| Formula | Symmetry | Case | Method | Remark | Result | experiment |
|---|---|---|---|---|---|---|
| CuC4N6 | P42/mnm | - | PET-OMat-S+D3(BJ) (machine-learned potential) | - | lowest zone-centre optic mode frequency (negative when imaginary) -25.46 1/cm | - |
| hcp Cu | - | +1.5% biaxial strain in the (0001) plane | DFT-PBEsol | - | lowest zone-centre optic mode frequency (negative when imaginary) 118.1 1/cm | - |
| La₆Zn₄CdSi | Cmmm, No. 65 | - | DFT-PBEsol | - | lowest zone-centre optic mode frequency (negative when imaginary) 23.06 1/cm | - |
| MgZrIrAl | F-43m, No. 216 | - | MACE-MPA-0 (machine-learned potential) | - | lowest zone-centre optic mode frequency (negative when imaginary) 119.1 1/cm | - |
| Co₃CuNi₂ | P3m1, No. 156 | - | MACE-MPA-0 (machine-learned potential) | - | lowest zone-centre optic mode frequency (negative when imaginary) 72.23 1/cm | - |
| BaGd2Se3 | P-3m1 | - | DFT-PBEsol | not the ground state | lowest zone-centre optic mode frequency (negative when imaginary) 77.34 1/cm | - |
| C12H4I4O2S4 | P-1 | at 2 GPa | rVV10 | - | lowest zone-centre optic mode frequency (negative when imaginary) 45.01 1/cm | - |
| Mn5NiCo6 | Cmmm | - | MACE-MPA-0 (machine-learned potential) | - | lowest zone-centre optic mode frequency (negative when imaginary) 83.83 1/cm | - |
| SnHgSe₂ | I-42d, No. 122 | - | DFT (LDA) | - | lowest zone-centre optic mode frequency (negative when imaginary) -26.48 1/cm | - |
| Mn₄Co₃Fe | P4/mmm, No. 123 | - | PET-OMat-S (machine-learned potential) | - | lowest zone-centre optic mode frequency (negative when imaginary) 106.9 1/cm | - |
| anatase TiO₂ | - | -2% biaxial strain in the (001) plane | DFT-PBEsol | - | lowest zone-centre optic mode frequency (negative when imaginary) 144.0 1/cm; mean clamped-ion dielectric constant 6.622; direction-averaged n(0) 2.573; birefringence (ne − no) -0.128 | unstrained TiO2 (anatase, I41/amd): electronic permittivity = 6.25 (single crystal, from square of refractive index), refractive index = 2.5612 (at 589.3 nm), size of the birefringence = 0.073 (at 589 nm, uniaxial negative) |
| VNi7 | Fm-3m | - | PET-OMat-S (machine-learned potential) | - | lowest zone-centre optic mode frequency (negative when imaginary) 117.1 1/cm | - |